Crystal	System	Theory	Remark	O K-edge absorption onset at a cross section of 0.25 Mb [eV]	Center of mass of the O K-edge XAS spectrum between 528 and 548 eV [eV]	Energy position of peak 1 of 5 in the O K-edge X-ray absorption near-edge structure [eV]	Energy position of oxygen K-edge XANES peak 2 of 5 [eV]	O K-edge XANES peak position (peak 3 of 5) [eV]	O K-edge XAS peak position (4th of 5 peaks) [eV]
a-InGaZnO4 model prepared by cooling at 3 K/ps	O atom (neighbours In at 2.06 Å (which has 6 O), In at 2.07 Å (5 O), In at 2.09 Å (5 O)), defect-free, melt-quenched sample 2, broadened by 1 eV, energy scale aligned to the experimental peak of ZnO	r²SCAN with half a core hole	such values missed their lab check; a learned potential made the glass	531.29	538.60	532.7	535.0	538.4	541.9